{"formula": "Heusler TiCo2Ge", "xc": "r2SCAN", "highest phonon frequency [cm-1]": 319, "mean phonon frequency [cm-1]": 212, "Debye temperature of the mean phonon frequency [K]": 407, "widest phonon gap [cm-1]": 10, "zero point energy [meV/atom]": 39.4, "isochoric specific heat at 298 K [J/(g K)]": 0.382}